DFT results

Q: What does RPBE give for Ca$_{3}$AsSb in Pmm2, orthorhombic?
A: The m$_{e}$* is 0.79 mₑ.

Q: What does DFT-r2SCAN give for InAl$_{2}$NP$_{2}$ in I$\bar{4}$m2, tetragonal?
A: The m$_{e}$* is 0.12 mₑ.

Task: estimate the DFT-PBEsol result for AlPSe$_{4}$ in I222, orthorhombic.
Answer: m$_{e}$* 0.71 mₑ

Task: estimate the DFT-PBE result for K4CuAgP2 in C2/m (+0.5% biaxial strain in the (100) plane).
Answer: m$_{e}$* 0.39 mₑ